{"compound": "hydroxylated monoclinic HfO2(001) surface (7.6 bridging OH/nm²)", "system": "C atom (in C2H6HfN; bonded to 3 H and N; one of 2 alike) of the adsorbed product of the step O-H* + (O)2Hf(NMe2)2* → (O)3Hf(NMe2)* + HNMe2 (earlier: Hf(NMe2)4 binds at O-H and loses NMe2 as HNMe2, then the grafted group loses NMe2 as HNMe2 to another O-H), adsorption density 0.95 nm⁻²", "method": "r2SCAN on r2SCAN+rVV10 geometries", "remark": "the product may have lower forms", "Bader charge of C (ground state) [e]": 0.37, "Bader charge of C (with the core hole, counting its charge) [e]": -0.75, "adsorbate's gain of Bader electrons with the core hole (which overstates the charge transfer)": 0.16}